{"formula": "magnesium zinc oxide (MgZnO2)", "sg": "Cm", "case": "copper substituting for magnesium (Cu_Mg) (site 4 of 4), 1 in 8", "xc": "HSE", "theoretical energy gap between occupied and unoccupied states [eV]": 2.895, "cell spin magnetic moment [μ_B]": 1, "max. atomic spin moment ms [μ_B]": 0.773}